According to PBE0, TiCl4 (titanium tetrachloride) (No. 13) has a theoretical smallest direct gap of 4.529 eV. According to GGA-PBEsol, Cd4HgSe2Te3 (No. 44) (biaxially strained by -1% in the (100) plane) has a longest distance from Hg to its first shell of neighbours of 2.799 Å and a strain normal to the (100) plane of 0.985 %. According to r²SCAN, Ni2CuSn (Fm-3m) has an energy of formation of -0.09 eV/atom. According to GGA-PBE, ScMn2Pt5B2 (P4/mbm) has a volume of 14.3 Å³/atom. According to r²SCAN, HfSi3C2Ge2 (P3m1) (remark: doubtful: it includes the strain energy of another functional's geometry) has an energy of formation of 0.16 eV/atom. At the GGA-PBE level, TaV3C4 (No. 221) shows a density of states within about 0.2 eV of the Fermi level of 0.557 states/eV per atom, a shear modulus (Hill average) of 214.6 GPa, a Young's modulus (Hill average) of 522.0 GPa, an elastic constant C11 of 660.7 GPa, an elastic constant C12 of 129.7 GPa and an elastic constant C44 of 186.1 GPa. At the GGA-PBE level, Ga2AlN3 (R3) (+2.4% biaxial strain in the (0001) plane) shows a static permittivity of 10.7. At the LDA level, NbMo (No. 65) (-3% biaxial strain parallel to (001), zero out-of-plane strain) (remark: doubtful: differences from other cells or methods may come from unequal k-meshes, smearings or other settings) shows a lowest optical phonon at the zone centre (negative if imaginary) of 197.9 cm⁻¹.